Q: What does r2SCAN+rVV10 give for the etch step (*O)SiF3 + HF(g) + HF(g) → *OH + HF(g) + SiF4(g) (HF breaking the last Si-O back bond, with a second HF as the proton's relay; once the site has reacted with 2 HF) on amorphous SiO2 slab with an areal density of 4.1 OH per nm² (initial bond lengths at one Si site: Si–F 1.56, 1.57, 1.57 Å, Si–O 1.60 Å, cell area 1.45 nm²) (remark: not checked against measurements; a better way to the gas may need less; one patch of a glass that a learned potential made; one site of one small amorphous model; the surface is metastable, as it has a lower form)?
A: The desorption energy of both gaseous products is 0.88 eV.